DFT results

compound; space group; system; functional; mean atomic volume [Å^3/atom]
GeSiO4; Cmmm; +2% biaxial strain in the (001) plane; rigid-ion Morse (force field); 9.1